Simulation summary

Formula & Functional & Energy relative to the starting structure [eV] \\
\hline
Si: silicon with 2 C and 2 O added, structure 09bd6a & PBEsol & 1.56 \\